We ran PySCF (B3LYP, small basis) on methyltris(dimethylamino)silane (260 °C) and found that its reaction energy E_rxn on the oxide substrate is -0.75 eV, its log (base 10) of the selectivity factor for oxide is 9.55 and its base-10 logarithm of the coverage fraction on the slower surface is -9.07. We ran r2SCAN+rVV10 on the (100) full-Heusler Ru2TiSn surface and found that its surface energy γ is 3.0 J m-2.